Computed values

| formula | space group | functional | result | observed |
|---|---|---|---|---|
| NaAgF<sub>5</sub> | C2/c | r2SCAN meta-GGA | interband ε<sub>2</sub> at 0.5 eV 0.00; interband ε<sub>2</sub> at 0.75 eV 0.00; interband ε<sub>2</sub> at 1 eV 0.10; interband ε<sub>2</sub> at 1.25 eV 0.29; interband ε<sub>2</sub> at 1.5 eV 0.25; interband ε<sub>2</sub> at 2 eV 0.31 | - |
| CoPd<sub>2</sub>Ag | R-3m | r2SCAN meta-GGA | volume-specific absorption cross-section σ<sub>abs</sub>/V of a small sphere in H₂O (400–700 nm) 16 μm²/μm³; volume-specific absorption cross-section σ<sub>abs</sub>/V of a small sphere in H₂O (700–1350 nm) 4.5 μm²/μm³ | - |
| NbVCTe<sub>2</sub> | P3m1 | r2SCAN+rVV10 | (ρλ)_max (worst transport axis) 219 ×10⁻¹⁶ Ω m² | - |
| Lu<sub>2</sub>O<sub>2</sub>(CO<sub>3</sub>) (lutetium oxycarbonate) | Cmcm | r2SCAN meta-GGA | m<sub>e</sub>* (DOS) 2.1 m0; effective density of states in the conduction band at 300 K 7.4e+19 per cm³; energy distance from the lowest conduction band to the next 0.00 eV; hole eff. mass 1.9 m0; density-of-states mass m<sub>d</sub>* for holes 3.3 m0; N<sub>v</sub> at 300 K 1.5e+20 per cm³ | - |
| CaCoP | P2<sub>1</sub>3 | r2SCAN meta-GGA | V<sub>zz</sub>(Ca) -0.25 ×10²¹ V/m²; quadrupole asymmetry parameter for calcium 0.00; magnitude of the Ca quadrupole coupling constant 0.245 MHz; frequency of the uppermost Ca NQR line 0.052 MHz; V<sub>zz</sub>(Co) -0.62 ×10²¹ V/m²; quadrupole asymmetry parameter for cobalt 0.00 | - |
| NbPt<sub>9</sub>Sn<sub>2</sub> | P4/mmm | r2SCAN meta-GGA | theoretical energy band gap 0.00 eV | - |
| YPtAu<sub>2</sub> | Cmcm | r2SCAN meta-GGA | 4d orbital population per Y atom (occupied states) 2.0; E<sub>F</sub>-referenced center of mass of the occupied Y 4d partial DOS -3.15 eV; 5d orbital population per Pt atom (occupied states) 9.2; E<sub>F</sub>-referenced center of mass of the occupied Pt 5d partial DOS -3.03 eV; 5d orbital population per Au atom (occupied states) 9.7; E<sub>F</sub>-referenced center of mass of the occupied Au 5d partial DOS -4.55 eV | - |
| Ta3Nb4Co6 | R-3m | r2SCAN meta-GGA | shortest Co–Co bond length 2.41 Å; nearest-neighbour bond length d(Ta–Co) 2.50 Å; shortest Nb–Nb bond length 2.56 Å; nearest-neighbour bond length d(Nb–Co) 2.69 Å; nearest-neighbour bond length d(Ta–Nb) 2.72 Å | - |
| C<sub>9</sub>H<sub>9</sub>N<sub>3</sub>O<sub>4</sub> | P-1 | r2SCAN+rVV10 shifted to the HSE06 gap | refractive index n at 21° from [100] (λ = 589 nm) 1.49; refractive index at 589 nm normal to the ac plane 1.80; 589 nm refractive index for polarization 20° off the c-axis 1.84 | - |
| Dy<sub>5</sub>Si<sub>3</sub>B | P6<sub>3</sub>/mcm | r2SCAN meta-GGA | interband ε<sub>2</sub> at 0.5 eV 39; interband ε<sub>2</sub> at 0.75 eV 28; interband ε<sub>2</sub> at 1 eV 25; interband ε<sub>2</sub> at 1.25 eV 23; interband ε<sub>2</sub> at 1.5 eV 18; interband ε<sub>2</sub> at 2 eV 15 | - |
| Mn<sub>2</sub>MoGe | I4/mmm | r2SCAN meta-GGA | average volume per atom 14.2 Å³/atom | - |
| NiRuSe<sub>4</sub> | P2<sub>1</sub>/c | r2SCAN meta-GGA | elastic shear modulus 74.9 GPa; Young's modulus 182 GPa; Poisson's ratio σ 0.21; ρ<sub>calc</sub> 7.30 g/cc; inverse volume compressibility 106 GPa; universal anisotropy index (5G_V/G<sub>R</sub> + K<sub>V</sub>/K<sub>R</sub> − 6) 0.28 | - |
| LuNiAl4 | Cmcm | r2SCAN meta-GGA | Bader partial charge averaged over Lu sites 1.47 e; Bader partial charge averaged over Ni sites -3.79 e; Bader partial charge averaged over Al sites 0.58 e | - |
| Fe2SiO4 | Pnma | r2SCAN+U | V<sub>zz</sub>(Si) 1.21 ×10²¹ V/m²; quadrupole asymmetry parameter for silicon 0.79 | - |
| η-Ti<sub>4</sub>Ni<sub>2</sub>O | - | r2SCAN meta-GGA | elastic shear modulus 99.6 GPa; Young's modulus 250 GPa; Poisson's ratio σ 0.26; ρ<sub>calc</sub> 6.01 g/cc; inverse volume compressibility 171 GPa; universal anisotropy index (5G_V/G<sub>R</sub> + K<sub>V</sub>/K<sub>R</sub> − 6) 0.00 | Ti4Ni2O (phase not stated): Young's modulus = 261.9 GPa (reaction phase in brazed joint, nanoindentation) |
| Rb<sub>2</sub>SnI<sub>2</sub>Br<sub>4</sub> | I4/m | r2SCAN+rVV10 | m<sub>e</sub>* (DOS) 0.42 m0; effective density of states in the conduction band at 300 K 6.9e+18 per cm³; energy distance from the lowest conduction band to the next 3.74 eV; hole eff. mass 1.5 m0; density-of-states mass m<sub>d</sub>* for holes 4.4 m0; N<sub>v</sub> at 300 K 2.4e+20 per cm³ | - |